First-principles data

compound  space group  case  functional  remark  result
monoclinic La$_4$N$_2$Se$_3$  C2/c, #15  self-trapped hole (STH)  r2SCAN+rVV10  -  trapping energy 0.17 eV; level above valence band 0.46 eV; distortion energy 0.29 eV
orthorhombic SnZn$_2$O$_4$  Cmmm, #65  zinc on the tin site, in the growth environment that most promotes this defect  r2SCAN with HSE06 band edges  further charges may be stable  formation energy with Fermi level in mid gap 2.51 eV
tetragonal Al$_8$Cu$_4$Eu(100) surface  I4/mmm, #139  terminated by EuAl$_4$ over Al  r²SCAN  -  work function 3.90 eV
LiCl·H2O  Cmcm  N on O's site  r2SCAN with HSE06 band edges  further charges may be stable  unpaired electrons (charge +3) 0.00; unpaired electrons (charge +1) 0.00; unpaired electrons (charge 0) 1; unpaired electrons (charge -1) 0.00
nordenskiöldine (CaSnB$_2$O$_6$)  -  boron vacancy, in the growth environment that most promotes this defect  r2SCAN with HSE06 band edges  further charges may be stable  formation energy with Fermi level in mid gap 4.60 eV
LiCr3Cl8  R-3m  -  r2SCAN+U+rVV10  -  layer net moment 11 μB per formula unit; layer thickness between outermost nuclei 3.01 Å; layer strain when freed 0.0 %; layer spacing in the crystal 5.76 Å; shortest contact between layers 3.65 Å
monoclinic Mn$_2$CdCl$_6$  C2/m, #12  -  r2SCAN+U+rVV10  -  exfoliation energy 12.2 meV/Å²; exfoliation energy 49 meV/atom; layer ionisation energy 7.41 eV; layer electron affinity 3.25 eV; layer thickness between outermost nuclei 2.87 Å
monoclinic HgCu$_2$SiTe$_3$Se  Cm, #8  copper vacancy, in the growth environment that most promotes this defect  r2SCAN+rVV10 with HSE06 band edges  -  formation energy with Fermi level in mid gap 0.08 eV